Compound	Case	Theory	A(¹³C) principal value (smallest in magnitude) [MHz]	Principal ¹³C hyperfine coupling constant of intermediate magnitude [MHz]	Largest-magnitude principal value of the ¹³C hyperfine tensor [MHz]	Core-polarization contribution to the ¹³C isotropic hyperfine coupling constant [MHz]
diamond (C)	Nb substitutional (Nb_C), charge -1, spin 1, about Td symmetry, nucleus: C with 4 C at 1.54 Å, 4.36 Å from the atom with the most spin, mean of 12 alike	DFT-HSE06	1.27	1.30	2.04	-0.06
4H-SiC	Tc on the Si site (Tc_Si), 4H polytype, charge +1, spin 1, on the quasi-cubic site of Si, about C3v symmetry, nucleus: C with 3 Si at 1.89 to 1.91 Å and 1 Tc at 1.97 Å, 1.97 Å from the atom with the most spin, mean of 3 alike	DFT-HSE06	-10.8	-11.7	-15.1	0.40